1. ScInAlGaO6 [R3]: HSEsol (remark: doubtful: it includes the strain energy of another functional's geometry) excess enthalpy over a mechanical mixture of R3 ScInAl2O6 and R3 ScInGa2O6 1.201 meV atom⁻¹